r²SCAN+rVV10 run on substrate-free Hf0.5Zr0.5O2 film 6 cation layers thick, cut parallel to the (100) plane of the antipolar Pbca crystal, indexing cell 10.0 × 5.2 × 5.1 Å, alternate-plane Hf/Zr order, substitution per face: 1 × (2 Cl for one O) per 27 Å² (remark: not checked against measurements) finished: surface energy (mean of both faces, relative to the crystal and free HCl and H2O at 0 K) = 1.22 J/m2, energy relative to the bulk monoclinic (P21/c) phase and free HCl and H2O at 0 K = 356.8 meV per cation, energy of the crystal that it was cut from relative to the bulk monoclinic (P21/c) phase = 21.6 meV per cation, magnitude of the difference between its faces' vacuum levels = 0.00 eV
r²SCAN on r²SCAN+rVV10 geometries run on unsupported (112) nanosheet comprising 10 cationic layers of t-HfO2 (P42/nmc), indices defined for lattice constants 3.6, 3.6, 5.2 Å, nothing adsorbed (remark: not checked against measurements; it may have no barrier to the lower form; only metastable) finished: surface energy (mean of both faces) = 1.71 J/m2, energy relative to the bulk monoclinic (P21/c) phase = 536.4 meV per cation
RPBE on rescaled PBEsol geometries run on Co(20-21) (space group P6_3/mmc, #194), miscut from (10-10), no reconstruction, short first interlayer spacing on the terrace, lowest-energy step-edge termination (PBEsol), minimum coordination number 8 at Co (remark: not checked against measurements) finished: surface energy = 2.14 J/m2 [experiment: Co (Fm-3m): mean surface energy 2.282 J/m² (high temperature, near melting point)]